Crystal	Symmetry	Case	Theory	Mean density of states in a window of roughly ±0.4 eV centred on EF [states/eV per atom]
Rh₅TiAs	P4/mmm	-	rev-vdW-DF2	0.818
InPt₈Ca₃	R3m	Sn substituting for In (Sn_In), 1 in 4	HSE	0.401
CuSn₃O₄	-	free-standing 2D crystal	r2SCAN+D3(BJ)	0.111
Cu₂SrO₃	Cmmm	-	MGGAC	0.302
Ir₅Ta₃	Cmmm	-	HISS	0.456
eta2-AlCu	C2/m	Ni substituting for Cu (site 2 of 3), 1 in 15	HSE	0.166
Al₆AuBa	P4/mmm	-	r²SCAN	0.239
ZrRh2Cu	Fm-3m	neutral Zr-on-Cu antisite, 32-atom cell	WC	0.487